Simulation summary

tetragonal HfAl2BaO6 (P4/mmm)
functional: DFT-r2SCAN
hole mass (harmonic mean over directions): 2.071 m_e